[r2SCAN+rVV10] ZnF₂(110) with a single extra ZnF₂ formula unit, ligand transfer F* + BCl3 → Cl* + BFCl2, which hands Cl to the added Zn atom (originally bonded to 5 F), surface area of 1.65 nm² per cell: chlorine-zinc distance in the transition-state geometry, for the bond that forms = 2.16 Å, boron-fluorine distance in the transition-state geometry, for the bond that forms = 1.35 Å, interatomic B-Cl distance in the activated complex (bond cleaved by the reaction) = 2.60 Å, r‡(F-Zn), shorter of two cleaved bonds = 2.18 Å, F-Zn distance at the transition state, a bond that the reaction breaks, longer of two = 2.88 Å, lower bound on the imaginary-mode wavenumber of the transition state = 103 1/cm